{"formula": "IrBiS", "sg": "P213", "case": "-3.6% uniaxial strain along [001], other dimensions held", "xc": "TASK", "remark": "doubtful", "hole mass (harmonic mean over directions) [m_e]": 0.383}
{"formula": "gittinsite (CaZrSi₂O₇)", "xc": "r²SCAN", "remark": "doubtful", "hole mass (harmonic mean over directions) [m_e]": 2.665}
{"formula": "SrY₂Se₄", "sg": "P2/m", "xc": "GLLB-SC", "hole mass (harmonic mean over directions) [m_e]": 0.610}
{"formula": "CsMg₃CdP₃", "sg": "Pmm2", "xc": "EV93", "hole mass (harmonic mean over directions) [m_e]": 1.563}
{"formula": "CCl₃F₃Si", "sg": "C2/m", "xc": "BEEF-vdW", "hole mass (harmonic mean over directions) [m_e]": 3.110}
{"formula": "PbGe₃O₈", "sg": "C2/m", "case": "uniaxial [010] strain of -0.8%", "xc": "BLYP", "remark": "doubtful: the gap is so narrow that the bands may be inverted", "hole mass (harmonic mean over directions) [m_e]": 1.819}
{"formula": "GaB₇N₈", "sg": "Imm2", "xc": "GFN1-xTB (tight binding)", "hole mass (harmonic mean over directions) [m_e]": 1.811}
{"formula": "FrCsAu6Se4", "sg": "C2/m", "case": "+0.8% biaxial strain in the (010) plane", "xc": "PBEsol", "hole mass (harmonic mean over directions) [m_e]": 0.428, "energy relative to the unstrained cell [meV/atom]": 0.211, "mean in-plane stress, positive in tension [GPa]": 0.167}
{"formula": "C4H6N4O3Te2", "sg": "P-1", "xc": "rVV10", "hole mass (harmonic mean over directions) [m_e]": 2.921}
{"formula": "rock salt SrS", "xc": "AM05", "hole mass (harmonic mean over directions) [m_e]": 0.510}
{"formula": "ScAlO3", "sg": "P63/mmc", "xc": "PBEsol", "hole mass (harmonic mean over directions) [m_e]": 0.830}
{"formula": "Cs₃Rb₂CuBiSb", "sg": "R3m", "case": "under 4 GPa pressure", "xc": "BEEF-vdW", "hole mass (harmonic mean over directions) [m_e]": 0.977}